monoclinic ZrO2(-111) fluorinated to 18.0 F nm⁻², etch step HF(g) → F (on 1 Zr) + H (on 1 O), with the surface's Zr-F and Zr-F formed, and O-Zr and Zr-F parted (HF splitting its H-F bond, starting over Zr and O), supercell cross-section 1.33 nm² by RPBE//r²SCAN+rVV10 (remark: not checked against measurements; the surface is metastable, as it has a lower form) -> reactant adsorption energy (negative if bound) 0.01 eV, reaction energy from separated reactants to product 0.80 eV